Formula, Symmetry, Case, Method, Surface energy [J/m²]
BN, Fmm2, (010) face, r2SCAN+rVV10, 0.17
AlCrO8Ta2, Cmm2, (110) face, r2SCAN, 1.43